When NbFe4Ga [F-43m] is calculated with r2SCAN, the V/N is 13 Å3/atom.